{"compound": "α-cristobalite SiO2(101) slab terminated by 4.9 single Si–OH groups per nm² of surface", "system": "etch step (*O)3SiH + HF(g) + H2O(g) → (*O)3SiF + H2(g) + H2O(g) (HF replacing H, with H2O as the proton's relay), 1.63 nm² cell", "method": "transition-state theory on HSE06-D3(BJ)//r²SCAN+rVV10 with a ωB97M-V cluster correction", "remark": "r2SCAN+rVV10 missed its lab check on barriers", "log10 of the elementary-step rate constant in s⁻¹ from the adsorbed state at T = 25 °C": -12.0, "log10 of the elementary-step rate constant in s⁻¹ from the adsorbed state at T = 250 °C": -2.0, "log10 of the elementary-step rate constant in s⁻¹ from the adsorbed state at T = 600 °C": 3.3}
{"compound": "mono-F-terminated Si(100)-(2×1) (one F bonded to each dimer atom)", "system": "etch step (*Si)GeF3 + *Si-F → *Si + *Si + GeF4(g) (GeF4 leaving, with a neighbour's F; once the site has reacted with 2 F2; Ge in place of the reacting Si atom), 1.18 nm² cell", "method": "transition-state theory on r²SCAN+rVV10", "remark": "this method missed its lab check on barriers", "log10 of the barrier-crossing rate constant in s⁻¹ at 25 °C": -28.0, "log10 of the barrier-crossing rate constant in s⁻¹ at 250 °C": -10.1, "log10 of the barrier-crossing rate constant in s⁻¹ at 600 °C": -0.6}
{"compound": "H-covered Si(001)-2×1, with one Ge atom just under the site", "system": "reaction SiCl2(g) + H* → SiHCl2* (insertion in a surface bond) at a surface Si atom, 2.36 nm² cell", "method": "transition-state theory on HSE06-D3(BJ)//r²SCAN+rVV10", "remark": "not checked against measurements", "log10 k_ads→TS (k in s⁻¹) at 800 °C": 8.8, "log10 k_ads→TS (k in s⁻¹) at 1000 °C": 9.3}
{"compound": "hydroxylated m-HfO2(-111) with 2.3 terminal and 2.3 bridging OH groups per nm²", "system": "reaction (O)2Hf(NMe2)2* + H2O → (O)2Hf(NMe2)(OH)* + HNMe2 (co-reactant's ligand exchange; following O-H* + Hf(NMe2)4 → O-Hf(NMe2)3* + HNMe2 and then O-H* + O-Hf(NMe2)3* → (O)2Hf(NMe2)2* + HNMe2; the grafted Hf is bonded to four O of the surface), 1.31 nm² cell", "method": "transition-state theory on HSE06-D3(BJ)//r²SCAN+rVV10", "remark": "r2SCAN+rVV10 missed its lab check on barriers; the barrier may be largely the molecule's release from another site; the products lie above the transition state", "log10 k_ads→TS (k in s⁻¹) at 100 °C": 2.6, "log10 k_ads→TS (k in s⁻¹) at 200 °C": 4.8, "log10 k_ads→TS (k in s⁻¹) at 300 °C": 6.2, "log10 k_ads→TS (k in s⁻¹) at 400 °C": 7.2}
{"compound": "β-Si3N4(0001) with 6.0 surface NH2 and 6.0 surface NH species per square nanometre", "system": "reaction N-Hf(NH2)2(NEtMe)* + NH3 → N-Hf(NH2)3* + HNEtMe (co-reactant's ligand exchange; following N-H* + Hf(NEtMe)4 → N-Hf(NEtMe)3* + HNEtMe and then N-Hf(NEtMe)3* + NH3 → N-Hf(NH2)(NEtMe)2* + HNEtMe and then N-Hf(NH2)(NEtMe)2* + NH3 → N-Hf(NH2)2(NEtMe)* + HNEtMe; the grafted Hf is bonded to one NH and one NH2 of the surface), 1.50 nm² cell", "method": "transition-state theory on r²SCAN+rVV10", "remark": "this method missed its lab check on barriers", "log10 k_ads→TS (k in s⁻¹) at 300 °C": 6.6, "log10 k_ads→TS (k in s⁻¹) at 400 °C": 7.5}
{"compound": "hydroxylated α-Al2O3(0001) surface (15.3 bridging OH nm⁻²)", "system": "reaction O-H* + Hf(OtBu)4 → O-Hf(OtBu)3* + tBuOH (first ligand exchange), 1.37 nm² cell", "method": "transition-state theory on rev-vdW-DF2//r²SCAN+rVV10", "remark": "r2SCAN+rVV10 missed its lab check on barriers; crowded by its periodic images", "log10 k_ads→TS (k in s⁻¹) at 100 °C": 9.6, "log10 k_ads→TS (k in s⁻¹) at 200 °C": 10.3, "log10 k_ads→TS (k in s⁻¹) at 300 °C": 10.7, "log10 k_ads→TS (k in s⁻¹) at 400 °C": 11.0}
{"compound": "adsorbate-free InP(110)", "system": "reaction Bi (adatom) + P (top layer) → Bi (top layer) + P (adatom) (an adatom's exchange into the top layer), 1.47 nm² cell", "method": "transition-state theory on HSE06-D3(BJ)//r²SCAN+rVV10", "remark": "not checked against measurements; a lower path may exist", "log₁₀ of the first-order rate constant for barrier crossing at 400 °C, in s⁻¹": 1.5, "log₁₀ of the first-order rate constant for barrier crossing at 550 °C, in s⁻¹": 3.5, "log₁₀ of the first-order rate constant for barrier crossing at 700 °C, in s⁻¹": 4.8}
{"compound": "otherwise H-covered 4H-SiC(000-1)", "system": "reaction SiH2Cl* + H* → SiH2* + HCl(g) (elimination from an adsorbed fragment; the group's Cl leaves with the other site's H, and its Si atom bonds to that site) at two neighbouring top atoms (C-SiH2Cl and C-H), 0.98 nm² cell", "method": "transition-state theory on HSE06-D3(BJ)//r²SCAN+rVV10", "remark": "not checked against measurements", "base-10 logarithm of the rate constant in s⁻¹ for crossing the activation barrier at 1100 °C": 2.7, "base-10 logarithm of the rate constant in s⁻¹ for crossing the activation barrier at 1350 °C": 4.3, "base-10 logarithm of the rate constant in s⁻¹ for crossing the activation barrier at 1600 °C": 5.5}
{"compound": "RuAl(110) with a terrace Cl coverage of 1.0 nm⁻²", "system": "etch step *Al + *Cl → AlCl(g) (the Al is an adatom, and takes Cl from the terrace), 1.00 nm² cell", "method": "transition-state theory on RPBE//r²SCAN+rVV10", "remark": "not checked against measurements; its electronic state is in doubt; r2SCAN+rVV10's magnetism here may be an artefact; the products lie above the transition state", "log10 of the barrier-crossing rate constant in s⁻¹ at 25 °C": 8.4, "log10 of the barrier-crossing rate constant in s⁻¹ at 250 °C": 10.4, "log10 of the barrier-crossing rate constant in s⁻¹ at 600 °C": 11.5}
{"compound": "2×1-reconstructed clean Ge(001)", "system": "reaction Sn (second layer) + Ge (top layer) → Sn (top layer) + Ge (second layer) (direct exchange between the top two layers; the two bonded atoms swap places directly, with no adatom or vacancy to help), 2.56 nm² cell", "method": "transition-state theory on HSE06-D3(BJ)//r²SCAN+rVV10", "remark": "not checked against measurements; a bare dimer is flat rather than buckled in some state; a structure isn't fully relaxed; its electronic state is in doubt", "log₁₀ of the first-order rate constant for barrier crossing at 300 °C, in s⁻¹": 0.0, "log₁₀ of the first-order rate constant for barrier crossing at 400 °C, in s⁻¹": 2.0, "log₁₀ of the first-order rate constant for barrier crossing at 500 °C, in s⁻¹": 3.5}
{"compound": "clean Si(001)-2×1, strained by +3.0% in its plane", "system": "reaction Ga (adatom) + Si (top layer) → Ga (top layer) + Si (adatom) (an adatom's exchange into the top layer), 2.51 nm² cell", "method": "transition-state theory on RPBE//r²SCAN+rVV10", "remark": "not checked against measurements; a bare dimer is flat rather than buckled in some state; on this stretched face a flat dimer may be lower", "log₁₀ of the first-order rate constant for barrier crossing at 400 °C, in s⁻¹": 1.3, "log₁₀ of the first-order rate constant for barrier crossing at 600 °C, in s⁻¹": 3.9, "log₁₀ of the first-order rate constant for barrier crossing at 800 °C, in s⁻¹": 5.5, "log₁₀ of the first-order rate constant for barrier crossing at 1000 °C, in s⁻¹": 6.6}
{"compound": "W(110) whose terrace holds 3.5 Cl atoms per nm²", "system": "etch step *WOCl2 + *Cl → WOCl3(g) (the W is an adatom, and takes Cl from the terrace), 1.13 nm² cell", "method": "transition-state theory on r²SCAN+rVV10", "remark": "not checked against measurements; a higher saddle may lie on the way; the products lie above the transition state", "log10 of the barrier-crossing rate constant in s⁻¹ at 25 °C": 1.0, "log10 of the barrier-crossing rate constant in s⁻¹ at 250 °C": 5.8, "log10 of the barrier-crossing rate constant in s⁻¹ at 600 °C": 8.4}
{"compound": "wurtzite-type ZnO(10-10), clean surface", "system": "ligand transfer O* + NbF5 → O-NbF4* + F*, which hands F to a top Zn atom (originally bonded to 3 O), 1.34 nm² cell", "method": "transition-state theory on HSE06-D3(BJ)//r²SCAN+rVV10", "remark": "not checked against measurements; a higher saddle may lie on the way", "log10 k_ads→TS (s⁻¹) at 150 °C, adsorbed state as reactant": 6.7, "log10 k_ads→TS (s⁻¹) at 250 °C, adsorbed state as reactant": 7.9, "log10 k_ads→TS (s⁻¹) at 350 °C, adsorbed state as reactant": 8.8}
{"compound": "otherwise H-terminated GaN(0001)", "system": "reaction NH2* + H* → NH3(g) (recombinative desorption) at two neighbouring top atoms (Sc-NH2 and Ga-H), H on three top atoms in four, 1.05 nm² cell", "method": "transition-state theory on ωB97M-V//r²SCAN+rVV10", "remark": "r2SCAN+rVV10 missed its lab check on barriers; the products lie above the transition state; the surface rearranged as it relaxed", "log₁₀ of the first-order rate constant for barrier crossing at 700 °C, in s⁻¹": 1.2, "log₁₀ of the first-order rate constant for barrier crossing at 900 °C, in s⁻¹": 3.4, "log₁₀ of the first-order rate constant for barrier crossing at 1100 °C, in s⁻¹": 5.0}
{"compound": "Cu(100) with 1.0 F per nm² on its terrace", "system": "etch step *CuF + *F → CuF2(g) (the Cu is an adatom, and takes F from the terrace), 1.01 nm² cell", "method": "transition-state theory on rev-vdW-DF2//r²SCAN+rVV10", "remark": "not checked against measurements; a higher saddle may lie on the way; the products lie above the transition state", "log10 of the barrier-crossing rate constant in s⁻¹ at 25 °C": 9.4, "log10 of the barrier-crossing rate constant in s⁻¹ at 250 °C": 10.9, "log10 of the barrier-crossing rate constant in s⁻¹ at 600 °C": 11.7}
{"compound": "bare Al(111)", "system": "reaction Cl* + SiMe3* → SiMe3Cl (ligand's removal by a reducing agent's fragment; following SiMe3Cl → SiMe3* + Cl*; the grafted Si is bonded to one Al of the surface), 1.10 nm² cell", "method": "transition-state theory on rev-vdW-DF2//r²SCAN+rVV10", "remark": "not checked against measurements", "log₁₀ of the first-order rate constant for barrier crossing at 100 °C, in s⁻¹": -4.5, "log₁₀ of the first-order rate constant for barrier crossing at 200 °C, in s⁻¹": -1.0, "log₁₀ of the first-order rate constant for barrier crossing at 300 °C, in s⁻¹": 1.3, "log₁₀ of the first-order rate constant for barrier crossing at 400 °C, in s⁻¹": 2.9}
{"compound": "Nb(110) whose terrace holds 7.3 F atoms per nm²", "system": "etch step *NbF3 + *F → NbF4(g) (the Nb is an adatom, and takes F from the terrace), 1.23 nm² cell", "method": "transition-state theory on rev-vdW-DF2//r²SCAN+rVV10", "remark": "not checked against measurements; the products lie above the transition state; the saddle may be that of another motion", "log10 of the barrier-crossing rate constant in s⁻¹ at 25 °C": 8.4, "log10 of the barrier-crossing rate constant in s⁻¹ at 250 °C": 10.5, "log10 of the barrier-crossing rate constant in s⁻¹ at 600 °C": 11.6}
{"compound": "hydroxylated monoclinic ZrO2(-111), with 4.5 bridging OH per nm²", "system": "reaction O-Zr(C5H5)(NMe2)2* + O3 → O-Zr(NMe2)2(C5H5O3)* (oxidant's insertion; following O-H* + ZrCp(NMe2)3 → O-Zr(C5H5)(NMe2)2* + HNMe2; the grafted Zr is bonded to two O of the surface), 1.33 nm² cell", "method": "transition-state theory on rev-vdW-DF2//r²SCAN+rVV10", "remark": "not checked against measurements; a higher saddle may lie on the way; an electron probably moves on adsorption; one determinant describes ozone poorly; the surface has already gained unpaired spins", "log10 k_ads→TS (k in s⁻¹) at 100 °C": -1.4, "log10 k_ads→TS (k in s⁻¹) at 200 °C": 1.8, "log10 k_ads→TS (k in s⁻¹) at 300 °C": 3.8, "log10 k_ads→TS (k in s⁻¹) at 400 °C": 5.3}
{"compound": "AlN (0001) face covered with adsorbed hydrogen", "system": "reaction NH3(g) + H* → NH2* + H2(g) (exchange with a surface group; the molecule's H atom bonds to the surface group's H atom, and the rest of the molecule stays on the surface) at a surface Al atom, H on three top atoms in four, 1.00 nm² cell", "method": "transition-state theory on RPBE//r²SCAN+rVV10", "remark": "not checked against measurements", "log10 k_ads→TS (k in s⁻¹) at 1100 °C": 8.5, "log10 k_ads→TS (k in s⁻¹) at 1350 °C": 9.3, "log10 k_ads→TS (k in s⁻¹) at 1600 °C": 9.9}
{"compound": "Ge(100)-2×1 with both atoms of every dimer capped by a single H", "system": "reaction Ge-H* + AlMe3 → Ge-AlMe2* + CH4 (ligand exchange on a hydrogen-ended surface), 1.28 nm² cell", "method": "transition-state theory on HSE06-D3(BJ)//r²SCAN+rVV10", "remark": "not checked against measurements", "log10 k_ads→TS (k in s⁻¹) at 300 °C": 5.8, "log10 k_ads→TS (k in s⁻¹) at 400 °C": 6.8}
{"compound": "H-passivated In0.5Ga0.5P(001) with a 2×2 reconstruction", "system": "reaction Mg(C5H5)2(g) + H* → MgC5H5* + C5H6(g) (exchange with a surface group; the molecule's C atom bonds to the surface group's H atom, and the rest of the molecule stays on the surface) at a surface P atom, one H on each dimer, 1.28 nm² cell", "method": "transition-state theory on HSE06-D3(BJ)//r²SCAN+rVV10", "remark": "not checked against measurements; one random arrangement of the alloy; the products lie above the transition state", "log10 k_ads→TS (k in s⁻¹) at 400 °C": 7.8, "log10 k_ads→TS (k in s⁻¹) at 550 °C": 8.8, "log10 k_ads→TS (k in s⁻¹) at 700 °C": 9.4}
{"compound": "amorphous InGaZnO4 surface with an OH density of 6.9 nm⁻²", "system": "reaction O-H* + O-Mg(C5H5)* → (O)2Mg* + CpH (later ligand exchange; following O-H* + MgCp2 → O-Mg(C5H5)* + CpH; the grafted Mg is bonded to one O and one OH of the surface), 1.16 nm² cell", "method": "transition-state theory on HSE06-D3(BJ)//r²SCAN+rVV10", "remark": "r2SCAN+rVV10 missed its lab check on barriers; may be largely strain; one patch of a glass that a learned potential made; the products lie above the transition state", "log₁₀ of the first-order rate constant for barrier crossing at 100 °C, in s⁻¹": 3.6, "log₁₀ of the first-order rate constant for barrier crossing at 200 °C, in s⁻¹": 5.4, "log₁₀ of the first-order rate constant for barrier crossing at 300 °C, in s⁻¹": 6.7, "log₁₀ of the first-order rate constant for barrier crossing at 400 °C, in s⁻¹": 7.5}
{"compound": "H/GaN(0001) (adsorbed H outside the reacting site, 1 Mg atom in the nearest like top-layer site not bonded to it)", "system": "reaction NH2* + H* → NH3(g) (recombinative desorption) at two neighbouring top atoms (Ga-NH2 and Ga-H), H on three top atoms in four, 1.05 nm² cell", "method": "transition-state theory on RPBE//r²SCAN+rVV10", "remark": "r2SCAN+rVV10 missed its lab check on barriers; the products lie above the transition state; the surface rearranged as it relaxed", "log₁₀ of the first-order rate constant for barrier crossing at 700 °C, in s⁻¹": 11.4, "log₁₀ of the first-order rate constant for barrier crossing at 900 °C, in s⁻¹": 11.8, "log₁₀ of the first-order rate constant for barrier crossing at 1100 °C, in s⁻¹": 12.1}
{"compound": "otherwise clean (10-10)-oriented InN surface", "system": "reaction Mg(C5H5)2(g) + NH2* → NH(MgC5H5)* + C5H6(g) (exchange with a surface group; the two bonds swap partners) at a surface In atom, a neighbouring N bears H, 1.61 nm² cell", "method": "transition-state theory on HSE06-D3(BJ)//r²SCAN+rVV10", "remark": "not checked against measurements; a higher saddle may lie on the way; a lower path may exist; the saddle covers only a later part of the step; the surface rearranged as it relaxed", "log k (base 10, s⁻¹) relative to the beginning of the reaction pathway, T = 400 °C": -5.4, "log k (base 10, s⁻¹) relative to the beginning of the reaction pathway, T = 550 °C": -2.0, "log k (base 10, s⁻¹) relative to the beginning of the reaction pathway, T = 700 °C": 0.4}
{"compound": "clean Si0.5Ge0.5(001)-(2×1) surface, pseudomorphically strained to Si (−2.0% strain)", "system": "reaction Al (adatom) + Si (top layer) → Al (top layer) + Si (adatom) (an adatom's exchange into the top layer), 2.36 nm² cell", "method": "transition-state theory on HSE06-D3(BJ)//r²SCAN+rVV10", "remark": "not checked against measurements; one random arrangement of the alloy", "log₁₀ of the first-order rate constant for barrier crossing at 400 °C, in s⁻¹": 3.6, "log₁₀ of the first-order rate constant for barrier crossing at 600 °C, in s⁻¹": 5.8, "log₁₀ of the first-order rate constant for barrier crossing at 800 °C, in s⁻¹": 7.2, "log₁₀ of the first-order rate constant for barrier crossing at 1000 °C, in s⁻¹": 8.2}
{"compound": "bare Mo(110)", "system": "reaction N2H4 → NH2* + NH2* (dissociative adsorption), 1.12 nm² cell", "method": "transition-state theory on rev-vdW-DF2//r²SCAN+rVV10", "remark": "r2SCAN+rVV10 missed its lab check on barriers", "log10 k_ads→TS (k in s⁻¹) at 100 °C": 10.8, "log10 k_ads→TS (k in s⁻¹) at 200 °C": 11.4, "log10 k_ads→TS (k in s⁻¹) at 300 °C": 11.8, "log10 k_ads→TS (k in s⁻¹) at 400 °C": 12.1}
{"compound": "Ru(0001) with 4.0 Cl per nm² on its terrace", "system": "etch step *RuO3 + *Cl → RuO3Cl(g) (the Ru is an adatom, and takes Cl from the terrace), 1.01 nm² cell", "method": "transition-state theory on RPBE//r²SCAN+rVV10", "remark": "not checked against measurements; a higher saddle may lie on the way; a lower path may exist; a structure isn't fully relaxed; the products lie above the transition state", "log10 of the barrier-crossing rate constant in s⁻¹ at 25 °C": -1.2, "log10 of the barrier-crossing rate constant in s⁻¹ at 250 °C": 5.2, "log10 of the barrier-crossing rate constant in s⁻¹ at 600 °C": 8.6}